monoclinic As2 O4 Sr1 [C2]
functional: r2SCAN+rVV10
energy cost of exfoliation per unit area (ΔE_exf): 12.9 meV Å⁻²
E_exfol/atom: 26 meV atom⁻¹
exfoliation energy relative to a lower-energy bulk stacking: 13.3 meV Å⁻²
IE (monolayer): 6.22 eV

trigonal La2 O18 Te6 W1 [P3c1]
functional: r2SCAN+rVV10
energy cost of exfoliation per unit area (ΔE_exf): 29.8 meV Å⁻²
E_exfol/atom: 44 meV atom⁻¹
vacuum potential jump across the isolated layer: 0.35 eV

monoclinic Al1 Te2 [C2/m]
functional: r2SCAN+rVV10
energy cost of exfoliation per unit area (ΔE_exf): 14.8 meV Å⁻²
E_exfol/atom: 71 meV atom⁻¹
exfoliation energy without layer relaxation: 22.6 meV Å⁻²
exfoliation energy relative to a lower-energy bulk stacking: 18.3 meV Å⁻²

orthorhombic Mn1 Nb1 Te2 [Cmce]
functional: r2SCAN+rVV10
energy cost of exfoliation per unit area (ΔE_exf): 22.6 meV Å⁻²
E_exfol/atom: 75 meV atom⁻¹
exfoliation energy relative to a lower-energy bulk stacking: 22.8 meV Å⁻²
monolayer density of states at the Fermi level: 0.26 per eV per atom
energy overlap between the valence and conduction bands of a single layer: 0.55 eV

Ti2BrCl3 [Pmn21]
functional: r2SCAN+U+rVV10
energy cost of exfoliation per unit area (ΔE_exf): 12.2 meV Å⁻²
E_exfol/atom: 50 meV atom⁻¹
vacuum potential jump across the isolated layer: 0.02 eV
single-layer total magnetization: 0.00 μB per formula unit

Nb3SeBr3Cl4 [P3m1]
functional: r2SCAN+rVV10
energy cost of exfoliation per unit area (ΔE_exf): 15.2 meV Å⁻²
E_exfol/atom: 58 meV atom⁻¹
vacuum potential jump across the isolated layer: 0.38 eV
geometric thickness of one layer (without vdW radii): 3.47 Å
single-layer strain on separation from the parent crystal: 0.0 %

rhombohedral Ba2 In1 Pd1 [R3m]
functional: r2SCAN+rVV10
energy cost of exfoliation per unit area (ΔE_exf): 28.1 meV Å⁻²
E_exfol/atom: 138 meV atom⁻¹
monolayer density of states at the Fermi level: 0.84 per eV per atom
monolayer work function: 2.58 eV
single-layer total magnetization: 0.43 μB per formula unit

BiInSe3 [R3m]
functional: r2SCAN+rVV10
energy cost of exfoliation per unit area (ΔE_exf): 18.4 meV Å⁻²
E_exfol/atom: 52 meV atom⁻¹
vacuum potential jump across the isolated layer: 0.47 eV